| formula | symmetry | system | theory | volume [Å³/atom] |
|---|---|---|---|---|
| rhombohedral TaMoSiN | R3m | pressure: 1.5 GPa | DFT-PBE | 12.9 |